DFT results

MS-PBEl run on rhombohedral In2Al3AsSb4 (space group R3m) (remark: doubtful: the gap is so narrow that the bands may be crossed or inverted) finished: calculated lowest direct bandgap = 0.081 eV